Simulation summary

Calculations on In<sub>5</sub>Sb [Cmmm] with r2SCAN+rVV10 yield a density of 7.28 g/cm³, an energy above competing phases of 96 meV/atom, a cohesive energy of 2.64 eV/atom and a states at Fermi level of 0.47 per eV per atom.

Calculations on NaLi<sub>2</sub>FeF<sub>6</sub> [R3] with r2SCAN+U yield a volume of 10.9 Å³/atom.

With Boltzmann equation in PET-MAD, on a structure that the potential relaxed and DFT didn't, we obtain for PtHfO4 [I41md] (temperature: 300, grain: 20) a share of the lattice thermal conductivity that is tunnelling between modes at 300 K by the Boltzmann equation in a learned potential of 3 %, a share of the heat-carrying phonons' scattering that is by four-phonon collisions at 300 K by the Boltzmann equation in a learned potential of 5 %, a free path beyond which half of the heat is carried at 300 K by the Boltzmann equation in a learned potential of 65.8 nm and a mean lattice thermal conductivity in grains of 20 nm at 300 K by the Boltzmann equation in a learned potential of 5.32 W/(m K).

Calculations on LiSrSb [Pnma] with r2SCAN+rVV10 yield a density of 4.41 g/cm³, an energy above competing phases of -86 meV/atom and a cohesive energy of 3.26 eV/atom.

Calculations on LiAuS [Cmme] with HSE yield a calculated band gap of 2.25 eV.

Calculations on Cs<sub>2</sub>ScGaBr<sub>6</sub> [Fm-3m] with r2SCAN+rVV10 with independent particles and HSE06's gap, where absorption reaches 1 per μm yield a photon energy at which absorption reaches 1 per μm of 3.47 eV.

With r2SCAN+rVV10, we obtain for PdGeO<sub>3</sub> [Pmma] a static permittivity of 7.7.

Calculations on CaCuSi [P63/mmc] with r2SCAN+rVV10 yield a largest atomic moment of 0.05 μB, a magnetisation of 0.04 T and a size of the spin polarisation at Fermi level of 49 %.